a parallel bilayer of CdI2-type ZnBr2 on HfSe2 midway between AbC AbC and AbC BcA stacking (atomic planes listed from the bottom, A/B/C for anions, layers strained to share one in-plane unit cell) was studied in DFT-LDA (remark: not checked against measurements), where its energy relative to AbC AbC stacking equals 19.57 meV per unit cell, its interlayer spacing between the facing atomic planes equals 3.166 Å and its electrostatic potential step (vacuum above minus below) equals 113.4 mV. Within r2SCAN+rVV10//rev-vdW-DF2, the conversion of surface-bound Si₂H₆ to surface-bound SiH₃SiH₂ and one H adatom on Ir(211) with acac preadsorbed at an areal density of 1.6 nm⁻² (1.82 nm² cell, acac: acetylacetonate) (remark: the same calculation in rev-vdW-DF2 missed its lab check on clean surfaces' barriers; it may split as it lands; the layer has a lower arrangement that the search missed; the search may have missed a lower arrangement of the layer; the saddle is mainly another motion than the bond's breaking; a reactant or product has no intact minimum) is found to have an activation barrier from the adsorbed reactant of 0.01 eV. An O atom (bonded to 3 Ga; 3.93 Å from the defect) at interstitial H (charge +1; as a hydroxyl; nearest metals Ga at 2.3 Å, Ga at 2.3 Å, Ga at 2.5 Å, Ga at 3.3 Å and Ga at 3.3 Å) in a-Ga-Zn-O (cation ratio Ga:Zn = 5:1) was studied in HSE06 on r2SCAN geometries (remark: such values missed their lab check; a learned potential made the glass), where its quadrupole coupling C_Q of ¹⁷O equals 5.77 MHz. F⁻ attack on Si(SiH₃)₃–H (molecular model of silicon) in water with rupture of the Si–H bond (6 extra explicit H2O, [etchant] = 1 M, associative pathway) was studied in ωB97M-V/SMD//B3LYP-D4 (remark: this method missed its lab check), where its gas-phase electronic part of the Gibbs energy barrier at 25 °C equals 41.3 kJ/mol, its continuum solvation part of the Gibbs energy barrier at 25 °C equals 30.6 kJ/mol, its zero-point part of the Gibbs energy barrier at 25 °C equals -3.6 kJ/mol, its thermal enthalpy part of the Gibbs energy barrier at 25 °C equals 2.4 kJ/mol and its entropic (-TΔS) part of the Gibbs energy barrier at 25 °C equals 46.7 kJ/mol. Within rev-vdW-DF2, transfer of a N(CH₃)₂ ligand from adsorbed Al(N(CH₃)₂)2(Cp) to the Al-terminated NiAl(100) surface, leaving Al(N(CH₃)₂)(Cp)* (remark: this method puts whole depositions too far uphill; an adsorbate's ring lies on the surface, and has nearly left its metal) is found to have a reaction energy (each species adsorbed separately) of -0.15 eV. Li segregant at the N-terminated Cu(111)/TiN(111) coincidence interface (A = 0.66 nm² per solute, coincidence lattice of 4:3 surface meshes, azimuthal rotation 30°, TiN strained by -2.4% and -2.4%) was studied in r²SCAN (remark: this method missed its lab check; an idealized interface, with no sites tried inside the TiN), where its Rice-Wang change in the work of separation per solute atom (negative if embrittling) (solute on the TiN fracture surface) equals -1.92 eV and its change in the work of separation per area (solute on the TiN fracture surface) equals -0.46 J/m². gaseous MoF5(hmds)⁺ (doublet, cation of: (bis(trimethylsilyl)amido)pentafluoromolybdenum) was studied in ωB97X-D3(BJ) (remark: the ion is at best metastable), where its Mo-F distance (center to ligand) equals 1.802 Å, its Mo-N distance equals 2.078 Å, its smallest F-Mo-F angle equals 89 degrees, its largest F-Mo-F angle equals 174 degrees, its smallest F-Mo-N angle equals 86 degrees and its largest F-Mo-N angle equals 180 degrees. atomic N adsorbed on hydroxylated MgO(111), with 13.1 bridging OH per nm² (coverage 1.09 per nm²) was studied in HSE06-D3//r2SCAN+rVV10 (remark: not checked against measurements; at best metastable, as a reacted form is lower in r2SCAN+rVV10), where its adsorption energy (negative if bound) equals -0.09 eV and its adsorption energy (against half a free N2 molecule) equals 4.82 eV.